## hexagonal gallium nitride (GaN) (P63mc), Ga-site Cd at a c-type TSD, b = [0001], u = [0001], lowest-energy core of those found, linear defect density 1/(10.4 Å)
HSE06 on r2SCAN geometries results
remark: the same calculation in r2SCAN missed its lab check in Si
binding energy to the dislocation (positive if they attract, Fermi level 1.36 eV above the valence band): 1.84 eV
binding energy to the dislocation (positive if they attract, Fermi level 3.07 eV above the valence band): 1.30 eV

## cubic gallium arsenide (GaAs) (F-43m), Te replacing As at a full screw dislocation, Burgers vector 1/2⟨110⟩, line along ⟨110⟩, core structure: glide set, reconstructed with a double period, one defect per 16.0 Å of line
r2SCAN results
remark: this method missed its lab check in Si
binding energy to the dislocation (positive if they attract, charge +1): 0.35 eV